Task: estimate the HSE06 on r²SCAN geometries result for a Ga atom (with a share of the trapped electrons; neighbours O at 1.82, 1.87 and 1.93 Å; nearest metal Ga at 2.34 Å; 4.9 Å from the defect) at interstitial H (charge -1; as a hydroxyl; nearest metals Ga at 2.4 Å, Zn at 2.5 Å, Zn at 2.6 Å, Zn at 2.7 Å and Ga at 2.9 Å) in amorphous 1:3:6 indium-gallium-zinc oxide (remark: such values missed their lab check; a learned potential made the glass; metals trap two of the electrons, and in HSE06 such forms are almost never as stable as charge +1; includes a lasting rearrangement of the glass; the sign means little, as η is near 1).
Answer: ⁷¹Ga C_Q -19.7 MHz and EFG asymmetry parameter η 0.92

Q: What does ωB97M-V//ωB97X-D3(BJ) give for the gas-phase dissociation Cu(NEt2)⁺ → Cu + NEt2⁺ (rearranged) (remark: not checked against measurements)?
A: The energy change on dissociation at 0 K is 0.54 eV.

Q: What does RPBE//rev-vdW-DF2 give for the reaction Ir(cod)Cp(g) + 35/2 H2(g) → Ir(s) + 13 CH4(g) (cod: 1,5-cyclooctadiene) (remark: this method missed its lab check, putting depositions too far uphill)?
A: The electronic energy change of the reaction, ΔE is -16.18 eV, the reaction free energy at 200 °C with each gas at 1 bar is -11.52 eV, the reaction free energy at 300 °C with each gas at 1 bar is -11.07 eV and the reaction free energy at 400 °C with each gas at 1 bar is -10.56 eV.

Q: What does DFT-r2SCAN give for a complex of a F interstitial defect and a Pt substitutional (F_{i}–Pt_{Si}) in c-elemental silicon (charge +1) (remark: such values missed their lab check; one k-point can split like atoms by about 0.3 eV; the frozen core may make Si's shifts 10 to 20% too large)?
A: The average change in silicon 2p binding energy from its perfect-crystal value for 3 atoms 2.3 Å from the defect center (initial-state approximation) is 0.69 eV, the Si 2p EB(defective) − EB(pristine) in the initial-state picture for an atom 2.9 Å from the defect centre is 0.84 eV, the initial-state Si 2p ΔBE referenced to the defect-free host (1 atom, distance to defect center 3.8 Å, algebraic minimum over 2 nonequivalent sites at that distance) is 0.31 eV, the mean Si 2p BE shift vs. defect-free bulk in the initial-state approximation (3 atoms 3.8 Å from the defect centre, higher-valued of 2 groups at this distance) is 0.37 eV, the average change in silicon 2p binding energy from its perfect-crystal value for 3 atoms 4.1 Å from the defect center (initial-state approximation) is 0.07 eV and the average change in silicon 2p binding energy from its perfect-crystal value for 3 atoms 4.4 Å from the defect center (initial-state approximation) is 0.32 eV.

Task: estimate the DFT-r2SCAN result for Co interstitial in carbon-doped oxide (SiCOH) with CH3:Si = 2:3 (charge +1, mean over cells) (remark: not checked against measurements; the glass is a bond-switching model).
Answer: Em (10 Å, from lowest-energy site) 0.78 eV

Q: What does optB88-vdW//PBE0-D3(BJ) give for the gas-phase reaction SiF2(CH3)2 → SiF2CH3 + CH3?
A: The ΔHr(T = 298 K) is 383.4 kJ/mol.

Task: estimate the RPBE on rescaled rev-vdW-DF2 geometries result for N in place of one Ti atom in the top plane of the Si/Ti-terminated C54-TiSi2(131) surface (axes a < b < c, N relaxes off the site) (remark: the same calculation in rev-vdW-DF2 missed its lab check on pure metals; metastable, as the impurity lies lower away from the site).
Answer: substitution energy of N for Ti (N referenced to gas-phase NH3 minus 3/2 H2, Ti to solid Ti) 2.13 eV and segregation energy E_seg with respect to the same type of site at a depth of 4.6 Å (negative if this site is favoured) -2.46 eV

Task: estimate the DFT-HSE06 result for substitutional C on the O site (C_{O}) in low quartz (silicon dioxide) (net spin 2 μB at charge 0 and 1 μB at charge -1) (remark: such barriers missed their lab check, and real ones can be far lower).
Answer: activation barrier for capture of an electron at charge 0, Marcus model 0.37 eV